{"compound": "RbZn4As3", "space_group": "P4/mmm", "system": "+1.5% biaxial strain in the (001) plane, other dimensions held", "method": "PET-OMat-S (machine-learned potential)", "lowest ω_opt(Γ) (< 0 if imaginary) [1/cm]": 34.96}
{"compound": "Cd2TeSe", "space_group": "P-4m2", "system": "-3% biaxial strain in the (001) plane", "method": "bond-order (force field)", "lowest ω_opt(Γ) (< 0 if imaginary) [1/cm]": 77.13}